Computed values

compound	system	theory	remark	O 1s binding energy shift relative to defect-free bulk in the initial-state approximation (single atom 0.8 Å from the defect centre) [eV]	O 1s binding energy shift relative to defect-free bulk in the initial-state approximation (single atom 2.3 Å from the defect centre) [eV]	O 1s binding energy shift relative to defect-free bulk in the initial-state approximation (single atom 2.4 Å from the defect centre) [eV]	O 1s binding energy shift relative to defect-free bulk in the initial-state approximation (single atom 2.5 Å from the defect centre) [eV]	O 1s binding energy shift from the defect-free crystal in the initial-state approximation, for one atom 3.0 Å from the defect centre (lower value of 2 site types at this distance) [eV]	initial-state O 1s core-level binding energy shift relative to the pristine crystal for an atom 3.0 Å from the defect center (higher value of 2 inequivalent site types at that distance) [eV]
m-hafnium dioxide	Ca<sub>Hf</sub>-Ti<sub>Hf</sub> pair, q = -2	r2SCAN	such values missed their lab check	-0.19	-0.15	-0.08	-0.78	-1.03	-0.65